{"compound": "amorphous InGaZnO4 of low density (5.53 g/cm³)", "system": "O atom (bonded to 1 In, 1 Ga and 1 Zn; 3.86 Å from the defect) at interstitial H (charge -1; as H on metal; nearest metals Zn at 1.7 Å, In at 1.9 Å, Zn at 3.0 Å, Ga at 3.3 Å and Ga at 3.5 Å)", "method": "r²SCAN", "remark": "not checked against measurements; a learned potential made the glass; usually not the lowest form at this charge; without the cell's charged background, about 0.2 eV higher per unit of positive charge; with the core hole its sign may differ", "O 1s binding energy shift without final-state effects, relative to the O average in the defect-free film [eV]": -0.32, "ΔE_B(O 1s, initial state) with respect to the same site in the defect-free cell [eV]": -0.08}